Calculated properties

Within LAK on r2SCAN geometries, I-substituted ZnSe (F-43m, Se-site dopant fraction 6.25%, dopant concentration 1.4×10²¹ cm⁻³) (periodic array of neutral dopants, at the undoped r2SCAN lattice, no spin-orbit coupling) (remark: not checked against measurements; the sampled k-points may miss some valleys) is found to have a Fermi level above the conduction band edge of 1.192 eV. Within PBEsol on HSE06 geometries, a complex of Zn on the Ga site and Mn on the Ga site (Zn<sub>Ga</sub>–Mn<sub>Ga</sub>) in GaN (charge 0, spin 3/2, about Cs symmetry, nucleus: N with 1 Mn at 1.81 Å, 2 Ga at 1.97 Å and 1 Zn at 2.13 Å, 1.81 Å from the atom with the most spin) is found to have an isotropic ¹⁴N hyperfine coupling a of -2.30 MHz, an axial ¹⁴N hyperfine coupling b (A∥ = a + 2b) of -1.25 MHz, a quadrupole coupling eQVzz/h of ¹⁴N of 0.81 MHz and a net spin on the atom (in its Voronoi cell) of -0.007 electrons. Within r2SCAN with semicore states, a Zn atom (bonded to 5 O at 1.95 to 2.39 Å) in amorphous In-Zn oxide (In:Zn = 2:1) (defect-free, quenched sample 5) (remark: such values missed their lab check; a learned potential made the glass) is found to have a quadrupole coupling C_Q of ⁶⁷Zn of -36.0 MHz. A complex of O on the P site and O on the P site (O<sub>P</sub>–O<sub>P</sub>) in InP (charge +1, spin 1/2, about Cs symmetry, nucleus: In with 1 O at 2.43 Å and 2 P at 2.62 Å, with the most spin) was studied in r2SCAN on HSE06 geometries (remark: this charge is never the stable one), where its net spin on the atom (in its Voronoi cell) equals 0.333 electrons. Within HSE06 hybrid DFT, a complex of an O interstitial and a H interstitial defect (O<sub>i</sub>–H<sub>i</sub>) in monoclinic HfO<sub>2</sub> (net spin 1 μB at charge +2 and 0 μB at charge +1, in a metastable form at charge +1) (remark: the pair isn't bound at some charges; one vibration describes it poorly; one charge is only metastable; from an extrapolated curve; such values missed their lab check) is found to have a Huang Rhys factor (charge +2, from the geometry of charge +1) of 51. the reaction Ru(cymene)(tmm)* → Ru(cymene)* + tmm* on Ru(0001) precovered with 7.5 O per nm² (1.59 nm² cell, cymene: p-cymene, tmm: trimethylenemethane) was studied in r2SCAN+rVV10//rev-vdW-DF2 (remark: the same calculation in rev-vdW-DF2 missed its lab check on clean surfaces' barriers; only an estimate, as no saddle converged), where its activation barrier from the adsorbed reactant equals 0.24 eV. Within r2SCAN meta-GGA, H interstitial in amorphous In-Hf-Zn-O (In:Hf:Zn = 3:1:2) (charge -1, as a hydroxyl whose O is bonded to In at 2.15 Å, In at 2.20 Å, Hf at 2.33 Å, with the next O 1.72 Å from H) (remark: a learned potential made the glass; this method's wavenumbers just missed their lab check) is found to have a harmonic O-H stretch wavenumber of 3142 cm-1, a O-H bond length of 0.992 Å and a Bader charge of H of 0.61 e. a free-standing (001) slab of antipolar orthorhombic (Pbca) ZrO<sub>2</sub> with 6 cation layers (indexed on a 10.1 × 5.3 × 5.1 Å cell, bare, doped with 2 La for Zr and 1 O vacancy per 53 Å² cell, dopants in the second cation layer) was studied in PBEsol on r2SCAN+rVV10 geometries (remark: the same calculation in r2SCAN+rVV10 missed its lab check; the doped film is only metastable with the dopants in the middle), where its segregation energy from the film's middle (negative if favorable) equals -0.662 eV per La. Within ωB97M-V/SMD//B3LYP-D4, the aqueous oxidation of the Si-H bond of Si(SiH3)2(OH)-H (a cluster model of silicon) by H2O2 with NH3 (3 further explicit waters, etchant at 1 mol/L, its parts already together, an alternative to the lowest path found, one-step oxidation) (remark: this method missed its lab check; probably too high, as this functional overestimates saddles with a long O-O bond) is found to have a Gibbs energy barrier at 25 °C (largest rise from the reactants or any minimum reached first) of 101.0 kJ/mol. Within PBEsol on r2SCAN geometries, La_Ta in a-Ta<sub>50</sub>C<sub>25</sub>N<sub>25</sub> (mean over sites) (remark: not checked against measurements; a learned potential made the glass) is found to have a substitution energy (against bulk La and bulk Ta) of 2.40 eV. Within HSE06 hybrid DFT, Ru on the Al site (Ru<sub>Al</sub>) in AlN (charge 0, spin 1/2, about C1 symmetry, nucleus: Al with 4 N at 1.88 to 1.90 Å, 3.13 Å from the atom with the most spin) is found to have a quadrupole coupling eQVzz/h of ²⁷Al of -1.69 MHz, a field-gradient asymmetry η of 0.59, a net spin on the atom (in its Voronoi cell) of 0.002 electrons, a net s spin on the atom (in its PAW sphere) of 0.001 electrons and a net p spin on the atom (in its PAW sphere) of 0.001 electrons. Within HSE06 hybrid DFT, a complex of Na on the Mg site and B on the Mg site (Na<sub>Mg</sub>–B<sub>Mg</sub>) in MgO (charge -1, spin 1/2, about Cs symmetry, nucleus: O with 1 B at 1.52 Å, 4 Mg at 2.08 to 2.44 Å and 1 Na at 2.19 Å, 1.52 Å from the atom with the most spin, mean of 2 alike) is found to have a net p spin on the atom (in its PAW sphere) of 0.019 electrons. Within TASK on r2SCAN+rVV10 geometries, a short-circuited TaN(111)/Al<sub>0.86</sub>Sc<sub>0.14</sub>N(0001)/TaN(111) capacitor with a wurtzite film and N-terminated electrodes (8 cation planes thick, ordered alloy with zigzag chains of the rarer cation, rock-salt TaN strained to fit the film, abrupt single-domain model) (remark: the same calculation in HSE06 missed its lab check; an electrode reconstructed) is found to have an electron barrier (interface that the polarization points away from) of 2.74 eV, an electron barrier (interface that the polarization points toward) of 2.73 eV, a hole barrier (interface that the polarization points away from) of 1.78 eV and a hole barrier (interface that the polarization points toward) of 1.78 eV. Within LC-ωPBE-D3(BJ)/SMD//B3LYP-D4, Si–Si bond oxidation by H<sub>2</sub>SO<sub>5</sub> in water at a SiF<sub>2</sub>-Si edge site of the H-capped Si10 cage cluster modeling Si(100) (3 further explicit waters, etchant at 1 mol/L, its parts already together, multistep oxidation) (remark: this method missed its lab check; the change with temperature is unreliable) is found to have a log10 of the Eyring rate per bond in s⁻¹ (80 °C, 1 mol/L of preassociated etchant) of -3.0 and a log10 of the Eyring rate per bond in s⁻¹ (130 °C, 1 mol/L of preassociated etchant) of -2.3. Within r2SCAN+rVV10 with HSE06 band edges, F on S's site in stibnite Sb2S3 (Pnma) (on the 4c site with 3 Sb neighbours at a mean 2.75 Å) (remark: this method missed its lab check on levels) is found to have a zero phonon line (hole capture at charge -1) of 1.28 eV, a relaxation energy (hole capture at charge -1) of 0.73 eV, a mean phonon energy (hole capture at charge -1) of 14 meV, a lower bound on the Huang Rhys factor (hole capture at charge -1) of 53.2, a classical barrier to nonradiative capture (hole capture at charge -1) of 0.10 eV and an emission width at 300 K (hole capture at charge -1) of 0.46 eV. Within HSE06 hybrid DFT, Mn on the Si site (Mn<sub>Si</sub>) in sinoite (Si<sub>2</sub>N<sub>2</sub>O) (charge -2, spin 5/2, about C1 symmetry, nucleus: Si with 1 O at 1.64 Å and 3 N at 1.65 to 1.75 Å, 3.07 Å from the atom with the most spin) (remark: the isotropic part lacks core polarization) is found to have a principal ²⁹Si hyperfine value (smallest in size) of -2.49 MHz, a principal ²⁹Si hyperfine value (middle in size) of -2.78 MHz and a principal ²⁹Si hyperfine value (largest in size) of -4.16 MHz. Within harmonic transition-state theory on rev-vdW-DF2, the reaction AlCl2* + CuI* → AlCl2I* + Cu* on Al/Cu-terminated η2-CuAl(001) (axes b < c < a) (remark: this method missed its lab check on barriers; the saddle is only one stage's, and another may be higher; DFT didn't follow the whole path) is found to have a log10 of the forward rate constant in s⁻¹ (200 °C, per site at unit coverages) of 8.0, a log10 of the forward rate constant in s⁻¹ (300 °C, per site at unit coverages) of 8.7, a log10 of the forward rate constant in s⁻¹ (400 °C, per site at unit coverages) of 9.3 and a log10 of the backward rate constant in s⁻¹ (300 °C, per site at unit coverages) of 11.7. Within r2SCAN with HSE06 band edges, W on Si's site in ZrSiO4 (I41/amd) (remark: such peaks were too low in GaN) is found to have an emission peak if radiative (hole capture at charge +1) of 2.16 eV. A H interstitial defect (H<sub>i</sub>) in zinc blende ZnS (charge +1, C3v symmetry, local vibrational mode: the highest of 4 found about its light atoms, mainly a stretch of S-H) was studied in PBEsol at r2SCAN's lattice, where its harmonic wavenumber (64-site cell, one k-point) equals 2513 cm-1. Within r2SCAN meta-GGA, V_Si near the Si<sub>2</sub>N<sub>2</sub>O/Si(001) interface (9.0 Å into the Si from interface 2, at a site bonded to 4 Si, Fermi level at the VBM of Si, against Si) (remark: one site in one model; the defect moves or rebonds away from this site; not checked against measurements) is found to have a formation energy (charge -1) of 4.31 eV and a formation energy (charge -2) of 5.02 eV. Within r2SCAN meta-GGA, cubic GaAs (F-43m) (in shear on (111) along [1-10], other stresses relaxed) is found to have a volume change (at 1.4% shear strain) of 0.0 %, a volume change (at 3.5% shear strain) of 0.0 %, a volume change (at 7% shear strain) of -0.1 %, a volume change (at 10.5% shear strain) of -0.1 %, a volume change (at 14% shear strain) of -0.3 % and a volume change (at 17.5% shear strain) of -0.4 %. O diffusion along the coincidence interface of Mo(110) with N-terminated wurtzite AlN(000-1) (matched at 6:5 surface cells, rotated by 19.5°, AlN strained by 1.4% and -0.6%) was studied in r2SCAN meta-GGA (remark: this method missed its lab check; an idealized interface), where its activation energy including any defect formation (along [-111]) equals 2.15 eV and its activation energy including any defect formation (along [1-12]) equals 2.15 eV. the gas-phase ligand exchange Cu(iPr-amd) + SiH2Cl2 → CuH + SiHCl2N(C(CH3)(NCH(CH3)2))(CH(CH3)2) (iPr-amd: N,N'-diisopropylacetamidinate) was studied in ωB97M-V//ωB97X-D3(BJ) (remark: not checked against measurements), where its reaction enthalpy at 298 K equals -33.3 kJ/mol, its Gibbs energy of reaction at 100 °C and 1 bar equals -19.4 kJ/mol, its Gibbs energy of reaction at 200 °C and 1 bar equals -15.8 kJ/mol, its Gibbs energy of reaction at 300 °C and 1 bar equals -12.3 kJ/mol and its Gibbs energy of reaction at 400 °C and 1 bar equals -8.9 kJ/mol. Al substituting for Ta at the (10-12) twin boundary in WC-type TaN (one solute atom per 0.69 nm²) was studied in r2SCAN meta-GGA (remark: not checked against measurements), where its Rice-Wang change in the work of separation per solute atom (negative if embrittling) (solute at its most stable site on either fracture surface) equals -1.67 eV, its change in the work of separation per area (solute at its most stable site on either fracture surface) equals -0.39 J/m² and its free-surface segregation energy from a substitutional site in bulk TaN (negative if bound) (solute at its most stable site on either fracture surface) equals -3.09 eV. Within PBEsol ΔSCF on r2SCAN+rVV10 geometries, a Si atom (bonded to H and 3 N) of intact adsorbed SiH(NMe2)3 on clean W(110) (coverage 0.88 per nm²) (remark: not checked against measurements; at best metastable, as a reacted form is lower) is found to have a core-level Si 2p3/2 binding-energy shift (relative to Si bonded to H and 3 N in gaseous SiH(NMe2)3, after adding the adsorbate-free surface's work function) of 0.34 eV. Within r2SCAN meta-GGA, a Zn atom (bonded to 4 O; 3.89 Å from the defect) at an O vacancy (charge +2; the missing O was bonded to 1 Ga and 2 Zn; nearest metals Zn at 2.1 Å, Zn at 2.1 Å, Ga at 2.5 Å, Zn at 2.9 Å and Zn at 3.3 Å) in Ga-Zn-O in the amorphous phase (Ga:Zn at. ratio 1:2) (remark: not checked against measurements; a learned potential made the glass; includes a lasting rearrangement of the glass; without the cell's charged background, about 0.2 eV higher per unit of positive charge; with the core hole its sign may differ) is found to have an initial-state Zn 1s binding-energy shift (relative to its element's mean in the defect-free film) of 0.48 eV and an initial-state Zn 1s binding-energy shift (relative to the same atom without the defect) of 0.77 eV. tetragonal RuO<sub>2</sub> (P4<sub>2</sub>/mnm) (rutile-type structure, in tension along [110], other stresses relaxed) was studied in r2SCAN meta-GGA (remark: run without spin, though a magnetic state lies lower at the highest stress), where its true tensile stress (at 1% tensile strain) equals 4.49 GPa and its true tensile stress (at 2.5% tensile strain) equals 10.7 GPa. Within r2SCAN meta-GGA, hexagonal CrSi<sub>2</sub> (P6<sub>2</sub>22) (C40 structure, in tension along [2-1-10], other stresses relaxed) is found to have a true tensile stress (at 15% tensile strain) of 33.9 GPa, a true tensile stress (at 17.5% tensile strain) of 34.7 GPa, a true tensile stress (at 20% tensile strain) of 34.2 GPa and a true tensile stress (at 22.5% tensile strain) of 31.9 GPa. Si on Hf's site next to Ta on Hf's site in HfZrO4 (Pc) (polar orthorhombic phase, Hf and Zr in alternate (001) planes, charge 0, spin 1/2, about C1 symmetry, nucleus: O with 1 Ta at 2.10 Å, 2 Zr at 2.15 to 2.20 Å and 1 Hf at 2.26 Å, 2.1 Å from the atom with the most spin) was studied in r2SCAN on HSE06 geometries (remark: this charge is never the stable one; in a test radical the isotropic part was over 25% off the all-electron value), where its isotropic ¹⁷O hyperfine coupling a equals -2.51 MHz and its axial ¹⁷O hyperfine coupling b (A∥ = a + 2b) equals -3.51 MHz. Pt_S defect in a free-standing 1T-SnS<sub>2</sub> monolayer was studied in HSE06 hybrid DFT (remark: a hybrid suits the metal reservoir poorly; a lower bound, as the guest's own compounds aren't counted; not checked against measurements), where its formation energy when neutral (Sn-rich, with Pt from fcc Pt) equals 0.88 eV and its formation energy when neutral (S-rich, with Pt from fcc Pt) equals 1.56 eV. The band of the C-H stretch of CH bonded to two C and Ru (5 modes per cell) at the reacting site after the step RuCp2 → Ru(C5H5)* + C5H5* on clean Mo(110) (1.1 nm² cell) was studied in r2SCAN+rVV10 (remark: such values missed their lab check in r2SCAN+rVV10; the product may have lower forms), where its harmonic wavenumber of the band's lowest mode equals 3208 cm-1 and its harmonic wavenumber of the band's highest mode equals 3238 cm-1. Within transition-state theory on r2SCAN+rVV10, a single Ta adatom on 1.5% biaxially tensile-strained Al(111) (remark: not checked against measurements; the adatom is metastable, as it's lower once it enters or rearranges the surface; the prefactor is assumed, and may be tenfold off) is found to have a rate per path of exchange with a surface atom (25 °C) of 7.8e+08 s⁻¹, a rate per path of exchange with a surface atom (100 °C) of 3.8e+09 s⁻¹, a rate per path of exchange with a surface atom (250 °C) of 2.4e+10 s⁻¹ and a rate per path of exchange with a surface atom (400 °C) of 6.5e+10 s⁻¹.